DFT results

Task: estimate the HSE06+D3 result for W3O8(SO4) [#4].
Answer: volume 13 A^3/atom

Q: What does r2SCAN give for Cu2ZnSiTe4 [#7]?
A: The calculated Eg (direct) is 1.00 eV.
When Cu2ZnSiTe4 (tetragonal, I-42m) is measured, the band gap is 1.47 eV.